DFT results

Se3SnTeV in Cm by rev-vdW-DF2 => formation energy -0.39 eV/atom